Within HSE06, the Ca_Al–F_O complex in corundum (alumina) (charge +1, spin 1/2, about C1 symmetry, nucleus: O with 3 Al at 1.86 to 1.95 Å, 1 O at 2.12 Å and 1 Ca at 2.13 Å, 2.12 Å from the atom with the most spin) is found to have a net p spin on the atom (in its PAW sphere) of 0.369 electrons.

Within LAK on r2SCAN geometries, an O atom (bonded to 3 In and 1 Zn; 3.05 Å from the defect) at an O vacancy holding one H (charge +1; as H on metal; the missing O was bonded to 3 In; nearest metals In at 1.9 Å, In at 2.3 Å, In at 2.6 Å, Zn at 3.3 Å and Zn at 3.3 Å) in a-InZnO (In:Zn = 1:1) (remark: such values missed their lab check; a learned potential made the glass; includes a lasting rearrangement of the glass) is found to have a quadrupole coupling C_Q of ¹⁷O of -2.30 MHz.